Calculated properties

compound; symmetry; system; functional; remark; result
C2H3AuClN; P21/m; -; rVV10; -; wavenumber of the lowest-lying optical phonon at the Brillouin zone centre (negative if imaginary) 24.00 cm-1
BaLuO6I; P312; +2% biaxial strain in the (0001) plane; HSE; -; wavenumber of the lowest-lying optical phonon at the Brillouin zone centre (negative if imaginary) 83.77 cm-1
rhombohedral selenium; R-3; at 6 GPa; vdW-DF3-opt2; -; wavenumber of the lowest-lying optical phonon at the Brillouin zone centre (negative if imaginary) 101.5 cm-1
K2NbF4; I4/mmm; -; HSE; doubtful: it relaxed to a cell whose proportions differ from the given one's by over 8%; wavenumber of the lowest-lying optical phonon at the Brillouin zone centre (negative if imaginary) -134.3 cm-1
Ca2La4Sn2CN; I4/mmm; -; HSE; -; wavenumber of the lowest-lying optical phonon at the Brillouin zone centre (negative if imaginary) 39.28 cm-1
Y6C2NO3; C2/m; at 4 GPa; GGA-PBEsol; -; wavenumber of the lowest-lying optical phonon at the Brillouin zone centre (negative if imaginary) 149.3 cm-1
MgCdPb2P4; I-4; -; SevenNet-l3i5 (machine-learned potential); -; wavenumber of the lowest-lying optical phonon at the Brillouin zone centre (negative if imaginary) 59.65 cm-1
Ti2Ru3Al; P4/mmm; +1.2% biaxial strain in the (001) plane; r²SCAN; -; wavenumber of the lowest-lying optical phonon at the Brillouin zone centre (negative if imaginary) 111.8 cm-1
CsKPdGe2; P-6m2; -; r²SCAN; -; wavenumber of the lowest-lying optical phonon at the Brillouin zone centre (negative if imaginary) 22.85 cm-1
CuSi2P3; Imm2; -1% biaxial strain in the (100) plane; GGA-PBEsol; -; "wavenumber of the lowest-lying optical phonon at the Brillouin zone centre (negative if imaginary) 83.10 cm-1; average lattice thermal conductivity at 300 K 28.00 W m-1 K-1; Tr(κL)/3 at 300 K with zero isotopic mass variance 28.45 W m-1 K-1"
YTiN2; R-3m; on the lattice of YHfN2; GGA-PBEsol; -; wavenumber of the lowest-lying optical phonon at the Brillouin zone centre (negative if imaginary) 123.7 cm-1
lithium aluminum selenide; P-3m1; -; PET-MAD-S 1.6 (machine-learned potential); -; "wavenumber of the lowest-lying optical phonon at the Brillouin zone centre (negative if imaginary) 130.9 cm-1; average lattice thermal conductivity at 300 K 2.730 W m-1 K-1; lattice thermal conductivity perpendicular to the c axis at 300 K 3.388 W m-1 K-1; κL along the c axis at 300 K 1.415 W m-1 K-1; Tr(κL)/3 at 300 K with zero isotopic mass variance 2.766 W m-1 K-1"
PdTeO3; P21/m; -1% biaxial strain in the (001) plane; r2SCAN+rVV10; -; wavenumber of the lowest-lying optical phonon at the Brillouin zone centre (negative if imaginary) 86.49 cm-1
IrRhCuGa; F-43m; -; HSE; -; wavenumber of the lowest-lying optical phonon at the Brillouin zone centre (negative if imaginary) 157.1 cm-1
KNaPH; P3m1; -; r²SCAN; -; "wavenumber of the lowest-lying optical phonon at the Brillouin zone centre (negative if imaginary) 81.69 cm-1; orientationally averaged electronic relative permittivity εr,∞ 4.242; directionally averaged long-wavelength refractive index 2.059"
MgCd2ZnS4; Pmm2; -; GGA-PBEsol; -; "wavenumber of the lowest-lying optical phonon at the Brillouin zone centre (negative if imaginary) 49.13 cm-1; orientationally averaged electronic relative permittivity εr,∞ 5.625; average lattice thermal conductivity at 300 K 9.739 W m-1 K-1; Tr(κL)/3 at 300 K with zero isotopic mass variance 10.11 W m-1 K-1; directionally averaged long-wavelength refractive index 2.372"